Calculated properties

r2SCAN+rVV10 gives a W atom (in a molecule with no bond to the surface; bonded to 6 Cl) of intact adsorbed WCl6 on SiO2 (amorphous, 4.1 surface OH per nm²) (adsorbed at a surface density of 0.69 × 10¹⁴ per cm²) (remark: one small patch, and a learned potential made the glass; the surface is metastable, as it has a lower form) a shortest bond length W-Cl of 2.24 Å, a longest bond length W-Cl of 2.40 Å and a height above the adsorbate-free surface's top heavy atom of 0.6 Å. PBEsol predicts that the band of the C-C stretch of CH3 bonded to C (mixed with the rock of CH3 bonded to C; the lower in wavenumber of 2 such; one mode per cell) at the reacting site after the step OH* + EtSH → SEt* + H2O on hydroxylated m-HfO2(-111) (2.3 terminal OH and 2.3 μ-OH per nm²) (cell covering 1.3 square nanometres) (remark: not checked against measurements; the product may have lower forms; rough, from few k-points) has an infrared intensity (per cell, summed over both in-plane directions) of 9.4 km/mol.